HfAgGe2 in No. 129 by BEEF-vdW -> density of states within about 0.2 eV of the Fermi level 0.413 states/eV per atom
CsHBr2 in I4/mcm by PBEsol -> electron effective mass 0.35 electron masses